{"compound": "VCu8", "space_group": "I4/mmm", "method": "HISS", "remark": "not the ground state", "net magnetic moment μ [μ_B/atom]": 0.34}
{"compound": "WSn3Se8", "space_group": "P3m1", "method": "MS1", "remark": "doubtful: the average over energy may be far from the value at the Fermi level itself, and can even change the other way", "density of electronic states g(E) within roughly 0.4 eV on either side of the Fermi level [states/eV per atom]": 0.198}